Simulation summary

According to r2SCAN + SOC, valence-band holes in K$_3$MnCrO$_8$ (R3m) (remark: The undoped crystal's own electrons and holes change the coefficient by 10 μV/K or more up to 10¹⁹ per cm³ at 900 K, and the second set's often at heavier doping and lower temperature too. Those values hang on the gap, and on giving electrons and holes the same relaxation time. r2SCAN usually makes a gap too narrow. HSE06 gives these bands a gap of 2.05 eV) has a Seebeck coefficient α for a doping density of 1e+18/cm³ at 600 K of 787 μV K⁻¹, a Seebeck coefficient α for a doping density of 1e+19/cm³ at 600 K of 593 μV K⁻¹, a Seebeck coefficient α for a doping density of 1e+20/cm³ at 600 K of 396 μV K⁻¹ and a Seebeck coefficient α for a doping density of 1e+21/cm³ at 600 K of 211 μV K⁻¹.
At the r2SCAN level, BaSr$_3$Si$_2$ (Pmc2$_1$) shows a Ba root mean square displacement (1D RMSD) at 0 K of 0.045 Å, a Sr root mean square displacement (1D RMSD) at 0 K of 0.049 Å and a Si root mean square displacement (1D RMSD) at 0 K of 0.061 Å.
At the r2SCAN level, MgS (R3m) (300 K) shows a lattice thermal conductivity (k$_L$) of 30 W/m-K, a phonon thermal conductivity of the isotopically pure crystal of 31 W/m-K, a polycrystalline lattice thermal conductivity (100 nm grain size) of 16 W/m-K, a lattice thermal diffusivity α$_L$ of 18 mm²/s, a volumetric heat capacity at constant volume of 1.60 MJ/(m³ K) and an anharmonic phonon line width in % of frequency (heat-capacity-weighted average) of 0.65.
At the HSE06 + SOC level, valence-band holes in YBi$_2$O$_4$Cl (P4/mmm) shows a max. power factor/τ (T = 300 K) of 9.6 ×10¹⁰ W/(m K² s), a max. power factor/τ (T = 600 K) of 29 ×10¹⁰ W/(m K² s) and a max. power factor/τ (T = 900 K) of 46 ×10¹⁰ W/(m K² s).